First-principles data

We ran r2SCAN on HSE06 geometries on Mg on In's site next to N on O's site in bixbyite In2O3 (Ia-3) (charge +2, spin 1, on the In site with 6 O at a mean 2.19 Å, about C1 symmetry, nucleus: In with 5 O at 2.09 to 2.19 Å and 1 N at 2.55 Å, 2.55 Å from the atom with the most spin) (remark: the isotropic part lacks core polarization) and found that its ¹¹⁵In isotropic hyperfine constant is -22.1 MHz and its anisotropic ¹¹⁵In hyperfine interaction constant b (A∥ = a + 2b) is 5.64 MHz.